Computed values

MgZrPd2(1 1 0) surface [Fm-3m, no. 225], 4.6 Å thick | PBEsol+DMFT | max. long-lived d moment (PM state) 0.012 μ_B | largest instantaneous d-shell magnetic moment 0.706 μ_B | quasiparticle mass enhancement 1/Z 1.007
Sc2ZrO(10-10) surface [P63/mmc, no. 194], 13.6 Å thick | LDA (remark: doubtful: it includes the strain energy of another functional's geometry) | surface energy per unit area 1.85 J/m²